## Cd4SSe2Te [R3m]
PET-MAD-S 1.6 (machine-learned potential) results
remark: without LO-TO splitting
highest-frequency Γ mode without LO–TO splitting: 216 1/cm

## Al5InNP3As2 [Pm]
r2SCAN meta-GGA results
ΔEf: -0.57 eV/atom

## GeH3Cl [Cmc2_1], (001) in-plane biaxial strain of -2%
r2SCAN+D3(BJ) results
remark: doubtful
harmonic average of the effective mass of holes over crystal directions: 1.444 m0

## HgClI [P2_1/m]
DFT-LDA results
harmonic average of the effective mass of holes over crystal directions: 1.080 m0